First-principles data

compound & case & functional & remark & result \\
\hline
O-vacancy defect near the interface of an amorphous HfO2 film on amorphous InGaZn4O7 & z = 0.6 Å into amorphous InGaZn4O7, with z = 0 at interface 1 & HSE06 & one site in one model; one charge is only metastable; the glass itself may hold the carrier; a nearby site is lower; a lower state of another sort isn't counted; includes a wider rearrangement of the stack; a lower structure may be missing; this method missed its lab check & trap energy ET − EV for the +2/+1 transition, with respect to the a-InGaZn4O7 valence band 3.43 eV; trap energy ET − EV for the +2/0 transition, with respect to the a-InGaZn4O7 valence band 2.98 eV \\
interstitial hydrogen near the interface between amorphous Al2O3 and the underlying amorphous InGaZn4O7 & d = 1.5 Å from interface 2 into a-Al2O3, bonding: 1 O (q = +1), 2 Al (q = -1) & HISS & one site in one model; one charge is only metastable; its depth differs with its charge; the same calculation in HSE06 missed its lab check & trap energy ET − EV for the +1/0 transition, with respect to the a-InGaZn4O7 valence band 5.98 eV; trap energy ET − EV for the +1/-1 transition, with respect to the a-InGaZn4O7 valence band 3.98 eV \\